Calculated properties

tetragonal GeAs was studied in PBEsol, where its lowest Γ-point phonon frequency excluding acoustic modes (imaginary reported as negative) equals 161.7 1/cm, its phonon-limited basal-plane resistivity at 300 K equals 6.192 uOhm cm, its phonon-limited resistivity along the c axis at 300 K equals 44.20 uOhm cm, its electron-phonon coupling constant λ equals 0.478 and its mean free path of electrons at 300 K equals 12.87 nm.